| Compound | System | Functional | Remark | ⁶⁷Zn C_Q [MHz] |
|---|---|---|---|---|
| amorphous InGaZnO4 with a low mass density of 5.53 g cm⁻³ | Zn atom (bonded to 4 O at 1.89 to 2.03 Å), defect-free quenched configuration #1 | r²SCAN with semicore states | such values missed their lab check; a learned potential made the glass | 21.6 |